Calculated properties

CdIn4Al2As4Se4 in I-4m2 by r2SCAN+rVV10 => bulk modulus 52 GPa